Computed values

crystal; symmetry; case; method; result
rutile tin dioxide; -; uniaxial ε_[001] = +1%, ε_⊥ = 0; DFT (PBEsol); lowest zone-center optical phonon frequency (negative if imaginary) 110.9 cm-1
zinc-blende AlAs; F-43m; +0.75% biaxial strain in the (110) plane; DFT (PBE); "ΔE vs. the undeformed cell 1.138 meV per atom; mean in-plane stress σ_∥ (positive = tensile) 1.060 GPa"